Calculations on BaZn3Al2 (Cmcm) with DFT-r2SCAN yield a n(Ba 5p) per atom summed over filled states of 6.0, a centre of gravity of the occupied Ba 5p states with respect to the Fermi energy of -14.08 eV, a n(Zn 3d) per atom summed over filled states of 10, a centre of gravity of the occupied Zn 3d states with respect to the Fermi energy of -7.98 eV, a n(Al 3p) per atom summed over filled states of 3.1 and a centre of gravity of the occupied Al 3p states with respect to the Fermi energy of -3.65 eV.
With DFT-HSE06, we obtain for Ba₆TeSe₂S₃ (C2/m, No. 12) a computed VBM–CBM gap of 2.52 eV.
With DFT-r2SCAN, we obtain for Au3SnSb2 (I4/mmm) an average Bader charge of Au of -0.62 e, an average Bader charge of Sn of 0.82 e and an average Bader charge of Sb of 0.52 e.
With r2SCAN+U, we obtain for Sr₂CrO₄ (Pnma, No. 62) a conduction-band effective mass along c of 1.1 mₑ, a me* along b of 1.2 mₑ and an electron effective mass along the a axis of 1.3 mₑ.
Calculations on CrRhTiO₆ (P4₂nm, No. 102) with r2SCAN+U yield a bulk elastic modulus of 237 GPa.
With DFT-r2SCAN, we obtain for Ca₃Cu₂Al₇ (R3̄m, No. 166) (remark: metallic, and in good metals electrons carry most of the heat) a K/μ of 1.36, a longitudinal wave velocity of 6.70 km s⁻¹, a shear sound velocity of 4.08 km s⁻¹, an average speed of sound of 4.50 km s⁻¹, a Debye temperature (ΘD) of 502 K and a glass limit of κ_lat of 1.2 W/m·K.
Calculations on TiWGe (Pnma) with DFT-r2SCAN yield an interband contribution to ε2 at 3 eV of 16 and an interband contribution to ε2 at 5 eV of 8.5.
Calculations on C₁₂H₄₀As₂Mn₃N₈S₈ (P1̄, No. 2) with r2SCAN+rVV10 yield an enthalpy of formation of -0.29 eV atom⁻¹.